When the etch step (*Ge)2(*GeH)Ge(OH) + HF(g) + H2O(g) → (*Ge)2(*GeH)GeF + H2O(g) + H2O(g) (HF replacing OH, with H2O as the proton's relay) on (2×1)-reconstructed Ge(100) with OH/H-capped dimers (one of each per dimer), every OH on the same side of the row (at a site where one Ge atom starts bonded to O at 1.80, Ge at 2.44, Ge at 2.45, Ge at 2.51 Å, 1.28 nm² cell) is calculated with r2SCAN+rVV10, the length of the new Ge-F bond in the product is 1.76 Å.